DFT-PBEsol gives the (110) surface of tetragonal Fe3CoPtNi [P4mm] (7.5 Å thick) a mean distance to the nearest neighbour of 2.414 Å, a distance between the film's outermost nuclei of 5.802 Å and a shortest distance between two atoms of 2.305 Å.
SCAN+rVV10 predicts that a neutral interstitial Cu atom (Cu_i) in trigonal CdZn5SeTe5 [P3m1] (36-atom host supercell) (remark: doubtful: the moment doesn't fit the electron count, so bands are partly filled on this k-mesh) has a net spin moment of the cell of 0.750 μB and a largest spin moment on one atom of 0.080 μB.
SevenNet-l3i5 (machine-learned potential) predicts that a neutral Co-on-Nb antisite defect (Co_Nb) (next to 3 Co, 9 Cu, 1 Nb and 3 Ta) in monoclinic TaNbCo2Cu2 [Cm] (pure-element reservoirs, 36-atom supercell) has a formation energy of 0.36 eV.
r2SCAN+D3(BJ)-ATM predicts that a neutral La vacancy defect (v_La) in tetragonal LaRhSiN [P4/nmm] (pure-element reservoirs, 32-atom supercell) has a formation energy of 4.80 eV.
DFT (r2SCAN) gives the (110) surface of orthorhombic CaPtZn3 [Cmcm] (20.5 Å thick) a work function of 3.95 eV.
hybrid DFT (HSE06) gives a (100) slab of RhPt2Zn (~8 Å slab cut parallel to the {110} planes of the tetragonal parent structure) a net magnetic moment of 0.23 μB per atom.
SevenNet-l3i5 (machine-learned potential) gives the (001) surface of cubic TaGe [P213] (7.6 Å thick) a surface energy of 1.57 J/m².
DFT (LDA) gives the (11-20) surface of rhombohedral KScSe2 [R-3m] (9.9 Å thick) (remark: doubtful: it includes the strain energy of another functional's geometry) a surface energy of 0.67 J/m².
DFT-PBEsol gives the (010) surface of monoclinic ZrO2 [C2/m] (10.4 Å thick) an electron affinity of 2.41 eV. When ZrO2 (phase not stated) is measured, the electron affinity is 2.4 eV.
DFT (r2SCAN) predicts that the (001) surface of orthorhombic ZrCuSi [Pnma] (14.4 Å thick) has a work function of 3.37 eV.
DFT-PBEsol gives an atomically thin sheet of BiSbSe3 a hole mass (harmonic mean over directions) of 0.799 m_e.
DFT-PBEsol gives the (001) surface of tetragonal AgIn4 [I4/m] (7.3 Å thick) (remark: doubtful: the cell's symmetry or starting geometry may have kept it from a lower structure) a work function of 4.12 eV.
hybrid DFT (HSE06) gives the (11-20) surface of trigonal RuCo2Ag [P3m1] (5.3 Å thick) a density of states within about 0.2 eV of the Fermi level of 0.362 states/eV per atom, a spin polarisation near the Fermi level of -10.85 % and a largest spin moment on one atom of 2.195 μB.
r2SCAN+D3(BJ) gives a sheet of GeSSe [P21/c] (1 layer) a formation energy of -0.31 eV per atom.
HISS predicts that the (101) surface of tetragonal CuGa2Te4 [I-42m] (10.3 Å thick) has a work function of 5.75 eV.
OFR2 predicts that hexagonal Ta3NiS6 [P6322] has a density of states within about 0.4 eV of the Fermi level of 0.432 states/eV per atom, a spin polarisation near the Fermi level of 1.54 % and a largest spin moment on one atom of 0.972 μB.
hybrid DFT (HSE06) gives orthorhombic Ti5Mo3N4 [Pmm2] a density of states within about 0.4 eV of the Fermi level of 0.421 states/eV per atom.
DFT (r2SCAN) gives tetragonal CaYSe2F [P4/nmm] (remark: doubtful: the gap is so narrow that the bands may be crossed or inverted) a computed band gap of 0.14 eV.
LDA+U predicts that orthorhombic AgCu2PS4 [Pmn21] has a computed widest gap near the Fermi level of 1.394 eV and a computed gap between filled and empty levels of 1.394 eV.
HISS predicts that the (110) surface of tetragonal Fe3CoNi [P4mm] (3.5 Å thick) (remark: doubtful) has a spin polarisation near the Fermi level of 90.85 %.
DFT (r2SCAN) gives tetragonal V2MnGeN [I4/mcm] (remark: doubtful: it includes the strain energy of another functional's geometry) a formation energy of -0.63 eV per atom.
hybrid DFT (HSE06) predicts that the (10-10) surface of hexagonal SrPt3Si2 [P63/mmc] (10.9 Å thick) has a density of states within about 0.2 eV of the Fermi level of 0.398 states/eV per atom.
PBEsol+D3 gives an In-on-Sb substitution (In_Sb) in tetradymite-type Sb2SeTe2 [R-3m] (1 of 14 replaced) (remark: doubtful: it includes the strain energy of another functional's geometry) a substitution energy of -0.55 eV.
DFT-PBEsol gives a neutral As vacancy (site 1 of 7) in InGa5AlAs7 [R3m] (42-atom cell) a computed gap between filled and empty levels of 0.000 eV.